When HgZn2S3 (Fdd2) (element: S, site: S2) is calculated with the Bethe-Salpeter equation for an X-ray absorption spectrum (on r²SCAN's bands), the BSE-calculated cross-section σ at the first peak of the sulfur K-edge NEXAFS spectrum is 0.23 Mb.
We ran r2SCAN on CuMo2O8Tm (C2/c) and found that its elastic shear modulus is 55 GPa and its Young's modulus (Y) is 146 GPa.